- ordered Hg0.25Zn0.75S in Pmn2_1, #31: derived from HSE06, and from the study of doping limits (r²SCAN+rVV10, against HSE06's band edges) span between the two doping limits 2.38 eV
- PbBi6Te10 in R-3m, #166: HSE06 hybrid DFT calculated least direct gap 0.84 eV, calculated band gap with spin-orbit coupling 0.10 eV